First-principles data

[hybrid DFT (HSE06)] ZnAl2Te4 [P-42m]: optical dielectric constant = 7.24, refractive index n = 2.69, n_max − n_min = 0.006, reflectance R (hν < E_g) = 0.210, electronic polarisability = 34.1 Å³ per formula unit
[hybrid DFT (HSE06)] Mg(NH3)2Br2 [Pnma]: optical dielectric constant = 2.77, refractive index n = 1.67, n_max − n_min = 0.027, reflectance R (hν < E_g) = 0.062, electronic polarisability = 12.2 Å³ per formula unit
[hybrid DFT (HSE06)] MgGa2SiAs4 [I-42m]: optical dielectric constant = 9.82, refractive index n = 3.13, n_max − n_min = 0.038, reflectance R (hν < E_g) = 0.266, electronic polarisability = 32.9 Å³ per formula unit
[PBEsol+U] CuCrTeO6 [P42nm] (remark: has imaginary modes): optical dielectric constant = 10.1, refractive index n = 3.18, n_max − n_min = 0.062, reflectance R (hν < E_g) = 0.272, electronic polarisability = 16.8 Å³ per formula unit, max. polar LO freq. = 736 cm-1
[DFT (r2SCAN)] Sr4GeN4 [C2/c]: optical dielectric constant = 5.77, ionic permittivity = 10.7, refractive index n = 2.40, n_max − n_min = 0.080, reflectance R (hν < E_g) = 0.170, electronic polarisability = 24.0 Å³ per formula unit
[r2SCAN and HSE06] Na2CuP4O12 [C2/c]: optical dielectric constant = 2.40, ionic permittivity = 3.66, refractive index n = 1.55, n_max − n_min = 0.040, reflectance R (hν < E_g) = 0.046, electronic polarisability = 18.4 Å³ per formula unit
[hybrid DFT (HSE06)] palladium diphosphide [C2/c]: optical dielectric constant = 15.4, refractive index n = 3.93, n_max − n_min = 0.241, reflectance R (hν < E_g) = 0.353, electronic polarisability = 10.0 Å³ per formula unit
[hybrid DFT (HSE06)] Ba2FeScO5 [P21/m]: optical dielectric constant = 4.01, refractive index n = 2.00, n_max − n_min = 0.021, reflectance R (hν < E_g) = 0.112, electronic polarisability = 16.7 Å³ per formula unit
[r2SCAN and r2SCAN+rVV10] CsBrF [I4/mmm]: optical dielectric constant = 2.83, ionic permittivity = 5.98, refractive index n = 1.68, n_max − n_min = 0.411, reflectance R (hν < E_g) = 0.065, electronic polarisability = 8.09 Å³ per formula unit
[hybrid DFT (HSE06)] TeSO4 [Ima2]: optical dielectric constant = 3.86, refractive index n = 1.96, n_max − n_min = 0.330, reflectance R (hν < E_g) = 0.106, electronic polarisability = 10.5 Å³ per formula unit
[DFT (r2SCAN)] ZnGaON [Pmc21]: optical dielectric constant = 4.93, ionic permittivity = 5.16, refractive index n = 2.22, n_max − n_min = 0.045, reflectance R (hν < E_g) = 0.144, electronic polarisability = 6.30 Å³ per formula unit
[DFT (r2SCAN)] TlSbF4 [P21/c]: optical dielectric constant = 3.05, ionic permittivity = 14.9, refractive index n = 1.75, n_max − n_min = 0.074, reflectance R (hν < E_g) = 0.074, electronic polarisability = 10.3 Å³ per formula unit
[hybrid DFT (HSE06)] CaNi2(AsO4)2 [R-3]: optical dielectric constant = 3.48, refractive index n = 1.87, n_max − n_min = 0.044, reflectance R (hν < E_g) = 0.091, electronic polarisability = 16.2 Å³ per formula unit
[hybrid DFT (HSE06)] La3CrN5 [I4/mcm]: optical dielectric constant = 8.45, refractive index n = 2.91, n_max − n_min = 0.116, reflectance R (hν < E_g) = 0.238, electronic polarisability = 22.6 Å³ per formula unit
[r2SCAN and r2SCAN+rVV10] PdGeSeS2 [C2/m]: optical dielectric constant = 7.63, ionic permittivity = 1.05, refractive index n = 2.76, n_max − n_min = 0.714, reflectance R (hν < E_g) = 0.219, electronic polarisability = 18.4 Å³ per formula unit
[hybrid DFT (HSE06)] Sr2NiUO6 [P21/c]: optical dielectric constant = 4.16, refractive index n = 2.04, n_max − n_min = 0.015, reflectance R (hν < E_g) = 0.117, electronic polarisability = 16.7 Å³ per formula unit
[hybrid DFT (HSE06)] CsTa(PO4)2 [C2/m]: optical dielectric constant = 2.67, refractive index n = 1.63, n_max − n_min = 0.072, reflectance R (hν < E_g) = 0.058, electronic polarisability = 17.3 Å³ per formula unit
[DFT (r2SCAN)] PdP2O6 [Pmna]: optical dielectric constant = 3.03, ionic permittivity = 1.74, refractive index n = 1.74, n_max − n_min = 0.240, reflectance R (hν < E_g) = 0.073, electronic polarisability = 11.8 Å³ per formula unit
[r2SCAN and r2SCAN+rVV10] AgIn3P2Se2 [P-4m2]: optical dielectric constant = 9.09, ionic permittivity = 2.87, refractive index n = 3.02, n_max − n_min = 0.040, reflectance R (hν < E_g) = 0.252, electronic polarisability = 37.0 Å³ per formula unit
[DFT (r2SCAN)] Rb2Pb(SeO4)2 [R-3m] (remark: has imaginary modes): optical dielectric constant = 3.07, refractive index n = 1.75, n_max − n_min = 0.092, reflectance R (hν < E_g) = 0.075, electronic polarisability = 20.7 Å³ per formula unit, max. polar LO freq. = 928 cm-1
[r2SCAN+U and HSE06] Sm2NiMnO6 [P21/c]: optical dielectric constant = 5.48, ionic permittivity = 11.5, refractive index n = 2.34, n_max − n_min = 0.037, reflectance R (hν < E_g) = 0.161, electronic polarisability = 16.0 Å³ per formula unit
[hybrid DFT (HSE06)] gallium orthoarsenate [C2221]: optical dielectric constant = 2.63, refractive index n = 1.62, n_max − n_min = 0.003, reflectance R (hν < E_g) = 0.056, electronic polarisability = 7.48 Å³ per formula unit
[hybrid DFT (HSE06)] Sr2PtHfO6 [C2/m]: optical dielectric constant = 4.70, refractive index n = 2.17, n_max − n_min = 0.016, reflectance R (hν < E_g) = 0.136, electronic polarisability = 17.1 Å³ per formula unit
[hybrid DFT (HSE06)] double perovskite Ca2InSbO6: optical dielectric constant = 3.72, refractive index n = 1.93, n_max − n_min = 0.012, reflectance R (hν < E_g) = 0.100, electronic polarisability = 14.2 Å³ per formula unit